CF2 adsorbed on bare Ge(100), with buckled dimers (p(2×2)), coverage 0.78 per nm², intact; r2SCAN+rVV10 (remark: this method missed its lab check); adsorption energy (negative if bound): -1.88 eV
As₂Se₃ in C2/m, no. 12, magnesium in an interstitial position (Mgᵢ); r2SCAN+rVV10 with HSE06 band edges (remark: a lower state may be missing; this method missed its lab check); transition level above valence band (+2/0): 1.03 eV; transition level below conduction band (+2/0): 0.03 eV
zinc-blende BN, cobalt-on-boron substitution (Co(B)); HSE06 hybrid DFT (remark: this method missed its lab check on levels); emission width at 300 K (electron capture at charge 0): 0.63 eV
tantalum nitride (TaN) in P6̄m2, no. 187, free-standing (0001) slab, 0.72 nm thick,, 5 atomic planes, Ta termination on each side, ordered N adsorption on the top surface at 6.7 atoms nm⁻², [11̄00] transport at 300 K; PBEsol + non-self-consistent spin-orbit coupling on rescaled r2SCAN geometries (remark: not checked against measurements); ballistic conductance per width: 6.64 G₀/nm; ballistic conductance per cross-sectional area: 0.717 ×10¹⁵ S/m²; ratio to the bulk's ballistic conductance per area: 37.8; ratio to the bulk's conductivity (at the same constant relaxation time): 34.8
methylated a-SiO₂ (SiOCH model) with 2.8 Si-CH₃ and 1.4 OH per nm², reaction OH* + PhSH → SPh* + H2O (PhSH = benzenethiol), A = 1.45 nm², P = 10 Pa; transition-state theory on optB88-vdW//r2SCAN+rVV10 (remark: not checked against measurements; one patch of a glass that a learned potential made; the slab may have a lower form); Arrhenius activation energy of desorption of the gaseous product (250 °C): 0.28 eV; log10 of the rate constant of desorption of the gaseous product in s⁻¹ (250 °C): 11.7
Al₃Sc intermetallic in Pm3̄m, no. 221, cleavage along the (111) plane, L12 structure; r2SCAN meta-GGA (remark: this method missed its lab check; leaves out plastic flow and lattice trapping); Griffith mode-I fracture toughness: 0.74 MPa m^0.5
pristine Ru(0001), reaction Hf(NMe2)4 → Hf(NMe2)3* + NMe2* (Hf(NMe2)4 = tetrakis(dimethylamido)hafnium) at a full inhibitor layer of 3-hexyne (bound by hexyne → C6H9* + ½ H2; 3.2 per nm²), A = 1.57 nm², P = 10 Pa; transition-state theory on rev-vdW-DF2//r2SCAN+rVV10 (remark: not checked against measurements; from a constrained structure, not a true saddle; the final products' energy is unknown; with estimated vibrations); log10 of the net rate per site in s⁻¹, ignoring competing reactions (150 °C): -40.4; log10 of the net rate per site in s⁻¹, ignoring competing reactions (250 °C): -34.0; log10 of the net rate per site in s⁻¹, ignoring competing reactions (350 °C): -29.6
the reaction C2H4* → CH2CH* + H* on Si-terminated TaSi2(10-12); harmonic transition-state theory on r2SCAN+rVV10//rev-vdW-DF2 (remark: the same calculation in rev-vdW-DF2 missed its lab check on barriers); log10 of the forward rate constant in s⁻¹ (200 °C): 5.6; log10 of the forward rate constant in s⁻¹ (300 °C): 7.0; log10 of the forward rate constant in s⁻¹ (400 °C): 7.9; log10 of the backward rate constant in s⁻¹ (300 °C, per site at unit coverages): 4.3; log10 of the reaction probability per collision from the gas (300 °C): -0.1
amorphous MoO₃, OH coverage 4.1 nm⁻² (native MoOx model), (dimethylamino)trimethylsilane adsorbed, A = 1.46 nm², P = 10 Pa; transition-state theory on optB88-vdW//r2SCAN+rVV10 (remark: not checked against measurements; a lower, reacted state exists; an electron probably moves on adsorption; one patch of a glass that a learned potential made; the adsorbed molecule is an ion); log10 of the equilibrium fractional coverage by the intact molecule, ignoring reactions (250 °C): -3.8
P-O bond-breaking step in PSG wet etching by aqueous HF₂⁻ (cluster model PO(OH)₂-OPO(OH)₂), associative pathway, 3 additional explicit waters, etchant concentration 1 mol/L; ωB97M-V/SMD//B3LYP-D4 (remark: this method missed its lab check); Gibbs energy of the reactant complex relative to the separated reactants (25 °C): -47.9 kJ/mol; Gibbs energy of the first transition state relative to the separated reactants (P-F forms and H transfer, 25 °C): 36.1 kJ/mol; Gibbs energy of the first intermediate relative to the separated reactants (adduct, 25 °C): 16.8 kJ/mol; Gibbs energy of the second intermediate relative to the separated reactants (adduct, 25 °C): -8.9 kJ/mol; Gibbs energy of the third transition state relative to the separated reactants (P-O breaks and 3 H transfers, 25 °C): 6.6 kJ/mol; Gibbs energy of the product complex relative to the separated reactants (25 °C): -76.6 kJ/mol
α-AlF3(01-12) at its fivefold site, ligand transfer F* + SnCl4 → Cl* + SnFCl3, which hands Cl to a top Al atom (originally bonded to 5 F), 1.92 nm² cell; RPBE//r2SCAN+rVV10 (remark: not checked against measurements); adsorption energy before reaction (negative if bound): 0.19 eV
Ge-doped monoclinic Hf₀.₅Zr₀.₅O₂ (P21/c) with 6.25% of cation sites substituted, epitaxially strained to the (001) plane of the polar phase at +2% biaxial strain, in its own lowest-energy orientation, single Hf₁₅Zr₁₅Ge₂O₆₄ SQS; DFT-LDA (remark: not checked against measurements); theoretical band gap (counting any defect levels): 3.53 eV
PdTeI in P4₂/mmc, no. 131; r2SCAN meta-GGA (remark: without dispersion, so weakly bound layers or chains may lie too far apart); lattice constant a: 7.988 Å; lattice constant c: 5.711 Å
gaseous Mo(MeCp)2, name: bis(methylcyclopentadienyl)molybdenum; PBE0-D3(BJ)//ωB97X-D3(BJ) (remark: not checked against measurements); vertical electron affinity: 0.23 eV; adiabatic electron affinity: 0.42 eV; anion vertical detachment energy: 0.56 eV
gaseous SiH(CH3)3, 10 Pa diluted in 100 Pa N₂; unimolecular rate theory on r2SCAN-D4//PBE0-D3(BJ) (remark: the same calculation in ωB97M-V missed its lab check on main-group rates); log10 of the total one-step unimolecular decomposition rate in s⁻¹ (100 °C): -28.3; log10 of the total one-step unimolecular decomposition rate in s⁻¹ (200 °C): -19.3; log10 of the total one-step unimolecular decomposition rate in s⁻¹ (300 °C): -13.0; log10 of the total one-step unimolecular decomposition rate in s⁻¹ (400 °C): -8.4; temperature at which the total one-step unimolecular decomposition rate reaches 0.01 s⁻¹: 610 °C
amorphous In-Ga-Zn-O (In:Ga:Zn = 4:2:3), O atom (bonded to 1 In and 2 Zn; 3.00 Å from the defect) at interstitial H (charge -1; as a hydroxyl; nearest metals In at 2.6 Å, In at 2.7 Å, In at 3.0 Å, Zn at 3.0 Å and In at 3.2 Å); r2SCAN meta-GGA (remark: such values missed their lab check; a learned potential made the glass; metals trap two of the electrons, and in HSE06 such forms are almost never as stable as charge +1); quadrupole coupling C_Q of ¹⁷O: 4.16 MHz; field-gradient asymmetry η: 0.70